Calculated properties

Q: What does PBEsol give for CsHg2TlSe4 (I222, orthorhombic)?
A: The lowest photon energy hν with α ≥ 10 μm⁻¹ is 1.913 eV, the refractive index at 193 nm is 1.715 and the extinction coefficient at 193 nm is 1.534.

Task: estimate the HSE06 result for LuScInF7 (Immm, orthorhombic).
Answer: lowest photon energy hν with α ≥ 10 μm⁻¹ 5.518 eV, R at 589 nm 6.072 %, refractive index at 589 nm 1.654, extinction coefficient at 589 nm 0.000, refractive index at 193 nm 1.666 and extinction coefficient at 193 nm 0.977

Task: estimate the r²SCANh result for ordered Mg0.5Zn0.5HfN2 (C2, monoclinic).
Answer: lowest photon energy hν with α ≥ 10 μm⁻¹ 4.507 eV, R at 589 nm 17.22 %, refractive index at 589 nm 2.419, extinction coefficient at 589 nm 0.000, refractive index at 193 nm 2.793 and extinction coefficient at 193 nm 1.541

Task: estimate the HSE06 result for HgPH3 (P21/m).
Answer: lowest photon energy hν with α ≥ 10 μm⁻¹ 2.935 eV, R at 589 nm 17.41 %, refractive index at 589 nm 2.432, extinction coefficient at 589 nm 0.000, refractive index at 193 nm 1.343 and extinction coefficient at 193 nm 1.093

Task: estimate the revTPSS result for Ca3V2O8 (R-3m, rhombohedral).
Answer: lowest photon energy hν with α ≥ 10 μm⁻¹ 4.031 eV, R at 589 nm 14.46 %, refractive index at 589 nm 2.227, extinction coefficient at 589 nm 0.000, refractive index at 193 nm 2.111 and extinction coefficient at 193 nm 0.900
When Ca3V2O8 (R3c) is measured, the refractive index is 1.89 (single crystal).

Task: estimate the r2SCAN result for Mg3BeGe4P8 (C2, monoclinic).
Answer: lowest photon energy hν with α ≥ 10 μm⁻¹ 2.421 eV, R at 589 nm 32.23 %, refractive index at 589 nm 3.618, extinction coefficient at 589 nm 0.165, refractive index at 193 nm 1.757 and extinction coefficient at 193 nm 2.504

Q: What does r2SCAN give for Ba4SnTe3S12 (Pm, monoclinic)?
A: The lowest photon energy hν with α ≥ 10 μm⁻¹ is 2.198 eV, the R at 589 nm is 31.13 %, the refractive index at 589 nm is 3.495, the extinction coefficient at 589 nm is 0.307, the refractive index at 193 nm is 1.961 and the extinction coefficient at 193 nm is 1.714.

Task: estimate the HSE06 result for Zn2SnS4 (P-42m, tetragonal).
Answer: lowest photon energy hν with α ≥ 10 μm⁻¹ 3.729 eV, R at 589 nm 17.31 %, refractive index at 589 nm 2.425, extinction coefficient at 589 nm 0.000, refractive index at 193 nm 3.184 and extinction coefficient at 193 nm 1.558

Q: What does PBEsol give for Mg4CdBeS3Te3 (Cm)?
A: The lowest photon energy hν with α ≥ 10 μm⁻¹ is 3.269 eV, the R at 589 nm is 22.38 %, the refractive index at 589 nm is 2.795, the extinction coefficient at 589 nm is 0.043, the refractive index at 193 nm is 1.845 and the extinction coefficient at 193 nm is 2.151.

Task: estimate the HSE06 result for CsOsF6 (R-3m, rhombohedral).
Answer: lowest photon energy hν with α ≥ 10 μm⁻¹ 6.253 eV, R at 589 nm 4.965 %, refractive index at 589 nm 1.573, extinction coefficient at 589 nm 0.000, refractive index at 193 nm 2.749 and extinction coefficient at 193 nm 0.693

Task: estimate the r2SCAN result for MgGe2O3 (C2/m, monoclinic).
Answer: lowest photon energy hν with α ≥ 10 μm⁻¹ 2.960 eV, R at 589 nm 16.72 %, refractive index at 589 nm 2.383, extinction coefficient at 589 nm 0.000, refractive index at 193 nm 1.687 and extinction coefficient at 193 nm 1.123

Q: What does HLE16 give for GaAlInN3 (Cc, monoclinic)?
A: The lowest photon energy hν with α ≥ 10 μm⁻¹ is 3.400 eV, the R at 589 nm is 18.21 %, the refractive index at 589 nm is 2.487, the extinction coefficient at 589 nm is 0.064, the refractive index at 193 nm is 2.379 and the extinction coefficient at 193 nm is 1.033.

Q: What does r²SCAN50 give for ordered Cd0.2Hg0.2Mg0.3Zn0.3Se (Pm, monoclinic)?
A: The lowest photon energy hν with α ≥ 10 μm⁻¹ is 4.352 eV, the R at 589 nm is 15.09 %, the refractive index at 589 nm is 2.270, the extinction coefficient at 589 nm is 0.000 and the refractive index at 193 nm is 2.691.

Task: estimate the PBEsol result for BeZn4Te5 (Cm, monoclinic).
Answer: lowest photon energy hν with α ≥ 10 μm⁻¹ 2.546 eV, R at 589 nm 32.51 %, refractive index at 589 nm 3.638, extinction coefficient at 589 nm 0.220, refractive index at 193 nm 1.267 and extinction coefficient at 193 nm 2.498

Task: estimate the B3LYP result for Ge2Mg2S3Te (Cm).
Answer: lowest photon energy hν with α ≥ 10 μm⁻¹ 2.692 eV, R at 589 nm 31.77 %, refractive index at 589 nm 3.582, extinction coefficient at 589 nm 0.047, refractive index at 193 nm 1.936 and extinction coefficient at 193 nm 2.064

Task: estimate the DD-RSH-CAM result for SrGaTaO5 (C2/c, monoclinic).
Answer: lowest photon energy hν with α ≥ 10 μm⁻¹ 7.277 eV, R at 589 nm 8.739 %, refractive index at 589 nm 1.839, extinction coefficient at 589 nm 0.000, refractive index at 193 nm 2.224 and extinction coefficient at 193 nm 0.000